Computed values

| Formula | Symmetry | System | Method | Hole effective mass mh* harmonically averaged over directions [mₑ] |
|---|---|---|---|---|
| YAgSe2 | #12 | -3% biaxial strain in the (100) plane | SCAN+rVV10 | 0.370 |